r2SCAN meta-GGA run on Sc3Cu2 (P4/mmm) finished: number of electrons outside the atoms per formula unit = 0.16
r2SCAN meta-GGA run on Y₅In (Cmmm, no. 65) finished: number of electrons outside the atoms per formula unit = 0.48